* ordered Hf0.5Ti0.5SeTe [Cm, monoclinic]: rVV10 density of states within about 0.2 eV of the Fermi level 0.305 states/eV per atom, shear modulus (Hill average) 19.31 GPa, Young's modulus (Hill average) 48.28 GPa, Poisson's ratio (Hill average) 0.250
* VSn2 [P6422, hexagonal]: DFT-PBEsol density of states within about 0.2 eV of the Fermi level 0.737 states/eV per atom, spin polarisation near the Fermi level 28.03 %, largest spin moment on one atom 0.435 μB
* Cr2C (dichromium carbide) [I4/mcm, tetragonal]: DFT-PBEsol density of states within about 0.2 eV of the Fermi level 0.870 states/eV per atom
* Mn2NiAl3 [P4/mmm, tetragonal]: LAK density of states within about 0.2 eV of the Fermi level 0.441 states/eV per atom, spin polarisation near the Fermi level -8.30 %, largest spin moment on one atom 2.809 μB
* Mn4Ni5 [I4/mmm, tetragonal]: DFT-PBEsol (remark: not the ground state) density of states within about 0.2 eV of the Fermi level 0.948 states/eV per atom, spin polarisation near the Fermi level 62.24 %, shear modulus (Hill average) 95.18 GPa, Young's modulus (Hill average) 245.7 GPa, elastic constant C11 355.2 GPa, elastic constant C12 79.64 GPa
* MnIrO4 [C2/m, monoclinic]: rVV10 density of states within about 0.2 eV of the Fermi level 0.482 states/eV per atom, spin polarisation near the Fermi level 49.47 %, largest spin moment on one atom 2.613 μB, energy relative to the P21 structure -0.08 meV/atom
* Cr4Cd2CAs [P-3m1, trigonal]: TM (remark: not the ground state; doubtful) density of states within about 0.2 eV of the Fermi level 0.939 states/eV per atom
* Y2CoPt3Si4 [P-4m2, tetragonal]: vdW-DF-C09 density of states within about 0.2 eV of the Fermi level 0.465 states/eV per atom, spin polarisation near the Fermi level 7.65 %, largest spin moment on one atom 0.689 μB
* ScTiAg4 [P4/mmm]: DFT (LDA) density of states within about 0.2 eV of the Fermi level 0.536 states/eV per atom, spin polarisation near the Fermi level 14.05 %, largest spin moment on one atom 0.334 μB
* CdAsP [C2, monoclinic], at 2 GPa: SCAN+rVV10 density of states within about 0.2 eV of the Fermi level 0.288 states/eV per atom
* Pb3SiSe [Imma, orthorhombic]: DFT-r2SCAN density of states within about 0.2 eV of the Fermi level 0.331 states/eV per atom
* TiNi4Cd3 [I4/mmm, tetragonal]: DFT-PBEsol density of states within about 0.2 eV of the Fermi level 0.548 states/eV per atom
* Fe4Ir [I4/m, tetragonal], +2.4% biaxial strain in the (100) plane: MS1 density of states within about 0.2 eV of the Fermi level 0.728 states/eV per atom, spin polarisation near the Fermi level 17.18 %, largest spin moment on one atom 2.657 μB
* PtTi4Al5 [P4/m, tetragonal]: DFT-HSE06 density of states within about 0.2 eV of the Fermi level 0.355 states/eV per atom
* ScPt2Cd [Fm-3m, cubic]: WC density of states within about 0.2 eV of the Fermi level 0.481 states/eV per atom, mean Fermi velocity 7.395 10⁵ m/s
* V2Re7 [P-3m1, trigonal]: LDA (VWN) density of states within about 0.2 eV of the Fermi level 0.844 states/eV per atom
* SnTiTe4 [P2/m, monoclinic]: vdW-DF-cx density of states within about 0.2 eV of the Fermi level 0.484 states/eV per atom
* V2AlC MAX phase [P63/mmc], -2.4% biaxial strain in the (11-20) plane, other dimensions held: DFT-r2SCAN density of states within about 0.2 eV of the Fermi level 0.497 states/eV per atom, energy relative to the unstrained cell 20.65 meV/atom, mean in-plane stress, positive in tension -12.23 GPa
* Mg2NiAl [P63/mmc, hexagonal], -0.75% uniaxial strain along [1-100]: DFT-r2SCAN density of states within about 0.2 eV of the Fermi level 0.319 states/eV per atom, energy relative to the unstrained cell 0.319 meV/atom, uniaxial stress, positive in tension -0.858 GPa
* Ti5MnRh4 [P4/mmm, tetragonal]: TM density of states within about 0.2 eV of the Fermi level 0.709 states/eV per atom
* PuSe2 (plutonium diselenide) [P4/nmm, tetragonal], +1.5% biaxial strain in the (001) plane, other dimensions held: DFT (LDA) density of states within about 0.2 eV of the Fermi level 2.361 states/eV per atom, spin polarisation near the Fermi level 93.25 %, largest spin moment on one atom 4.842 μB
* epsilon-niobium nitride [P63/mmc, hexagonal]: DFT-r2SCAN density of states within about 0.2 eV of the Fermi level 0.627 states/eV per atom
* CoPt6Sn [P4/mmm, tetragonal]: AM05 density of states within about 0.2 eV of the Fermi level 1.161 states/eV per atom, spin polarisation near the Fermi level -41.09 %, largest spin moment on one atom 2.240 μB
* ThCr2Si2-type BaRh2As2: LDA (VWN) density of states within about 0.2 eV of the Fermi level 0.697 states/eV per atom